Calculated properties

Crystal	Symmetry	Case	Method	Remark	Result	measured
tetragonal Co4Ga3Ta(100)	I4/mmm, #139	t_film = 4.1 Å	HISS	-	net spin moment 0.7 Bohr magnetons per atom	-
Ti2Nb3N5	I4/mmm	-	HSE06	doubtful: it includes the strain energy of another functional's geometry	ΔHf -1.4 eV per atom	-
MgZr3N4	I4/mmm	-	r2SCAN+D3(BJ)	-	average volume per atom 12 Å3/atom	-
NdCuSi	P63/mmc	-	PBEsol+SOC	-	net spin moment 1.0 Bohr magnetons per atom	-
cadmium silicon diphosphide chalcopyrite	-	-	r2SCAN	-	crystallographic density Dx 3.956 g/cc; average nearest-neighbor distance 2.334 Å; lattice constant a 5.695 Å; c-axis lattice parameter 10.48 Å; mean separation ⟨d⟩ between cadmium and its 4 closest neighbors 2.567 Å	density 3.97 g/cm³ (298 K, pycnometry), a = 5.678 Å
K2UF6	P-62m	Ca substituting for K, 16.7% Ca	PBEsol	-	total magnetization of the cell 7 μB; maximum local spin moment 1.929 μB	-
monoclinic AsGa7P6	Cm, #8	point defect S_P (site 4 of 6), 1 out of 12	LDA	doubtful: it includes the strain energy of another functional's geometry	substitutional energy 0.3 eV	-
monoclinic Si4Ta3Zr2(010)	P21/c, #14	t_film = 3.4 Å	vdW-DF3-opt1	-	electronic density of states near the Fermi level (within about 0.2 eV) 0.827 states/eV per atom	-
monoclinic Ni2Si2TiW	P21/m, #11	-	PBEsol	-	electronic density of states near the Fermi level (within about 0.4 eV) 0.621 states/eV per atom; G_VRH 104.6 GPa; VRH Young's modulus 271.4 GPa; Poisson's ratio (Hill) 0.298; longitudinal wave velocity of the polycrystalline aggregate 6.388 km/s; polycrystalline transverse sound velocity 3.428 km/s	-
NbAu	P4/mmm	(110) surface, 12.0 Å film	rev-vdW-DF2	-	work function Φ 4.6 eV	-
rhombohedral Ag2Cu4Pt(11-20)	R3m, #160	t_film = 5.4 Å	r2SCAN	-	specific surface energy 1.5 J/m^2	-
rhombohedral K4Sb2Zn	R-3m, #166	point defect Cu_Zn, 1 out of 4	PBEsol	-	total magnetization of the cell 1 μB; maximum local spin moment 0.100 μB	-
rock-salt thorium(IV) carbide(001)	Fm-3m, #225	t_film = 13.2 Å	HSE06	-	theoretical Eg 0.0 eV	bulk ThC (Fm-3m): band gap 0 eV (a metal, no gap)
tetragonal BiCa4ITe2(100)	I4/mmm, #139	t_film = 6.3 Å	HSE06	-	electron affinity χ 2.5 eV	-
Y6PAs5	C2/m	Ba substituting for Y (site 1 of 2), 1 in 18	HSE06	-	electronic density of states near the Fermi level (within about 0.4 eV) 0.120 states/eV per atom	-
hexagonal Fe3Sn(10-10)	P63/mmc, #194	t_film = 4.6 Å	PBEsol	-	net spin moment 1.8 Bohr magnetons per atom	-
tetragonal BaGaIr2Sn	P4/nmm, #129	point defect Ir_Sn^0, supercell of 30 atoms	r2SCAN	-	electronic density of states near the Fermi level (within about 0.4 eV) 0.505 states/eV per atom	-
monoclinic CsMgNaO2(110)	C2/c, #15	t_film = 10.0 Å	PBEsol	-	E_vac − E_VBM 2.4 eV	-
monoclinic La3Si4Sr3	C2, #5	-	HSE06	-	electronic density of states near the Fermi level (within about 0.4 eV) 0.481 states/eV per atom	-
monoclinic In5N2P3	Cm, #8	point defect P_i^0, 30-atom supercell, referenced to the pure elements	PBEsol	-	E_f 2.2 eV	-
tetragonal Ag4Ga3La2Zn	P-4m2, #115	point defect V_Ga^0 (4-fold site), 30-atom supercell, referenced to the pure elements	SevenNet-l3i5 (machine-learned potential)	-	E_f 1.2 eV	-
monoclinic Bi2CaMn2(010)	P21/m, #11	t_film = 8.1 Å	r2SCAN	not the ground state	work function Φ 3.8 eV	-
cubic Co4MgZr	F-43m, #216	point defect Al_Mg, 1 out of 4	r2SCAN	-	lattice constant a 6.851 Å; average bond length at the dopant site (16 nearest neighbors) 2.848 Å; volume change per atom -0.832 %	-
HfSn2S6	C2/m	-	r2SCAN0	-	50th-percentile optical transition energy 7.446 eV	-
monoclinic Au3La2Ni3Pd	Cm, #8	-	WC	doubtful: it includes the strain energy of another functional's geometry	mixing enthalpy with respect to Fmmm La2Ni3Pd4 and Fmmm La2Ni3Au4 -8.948 meV per atom	-
tetragonal B2CaH8	P42/m, #84	point defect Al_B, 1 out of 8	HSE06	-	theoretical largest Eg near the Fermi energy 5.957 eV; theoretical E_LUMO − E_HOMO 5.957 eV	-
hexagonal Br2HK(11-20)	P63/mmc, #194	t_film = 10.2 Å	PBEsol	-	specific surface energy 0.1 J/m^2	-
trigonal ordered K1.5Na1.5Bi	P3m1, #156	-	HSE06	-	average volume per atom 38 Å3/atom	-
cubic barium boride (BaB6)	Pm-3m, #221	(110) face, t_film = 9.0 Å	MACE-MPA-0 (machine-learned potential)	-	specific surface energy 1.9 J/m^2	-
HfPd5In4	P4/mmm	neutral Hf-on-Pd antisite (site 2 of 3), 40-atom cell	r2SCAN+SOC	-	electronic density of states near the Fermi level (within about 0.4 eV) 0.403 states/eV per atom	-
tetragonal Ag3Au12Zn	P4/mmm, #123	point defect V_Au^0 (site 1 of 5), supercell of 32 atoms	LDA	-	electronic density of states near the Fermi level (within about 0.4 eV) 0.287 states/eV per atom	-
trigonal Bi2Li3Sm(11-20)	P-3m1, #164	t_film = 4.7 Å	PBEsol	-	net spin moment 0.9 Bohr magnetons per atom	-